DFT (r2SCAN) gives Y2ScZn (P4mm) an enthalpy of formation of -0.17 eV per atom.

DFT (r2SCAN) gives Ba4CoNi3Ga8 (Cm) an enthalpy of formation of -0.42 eV per atom.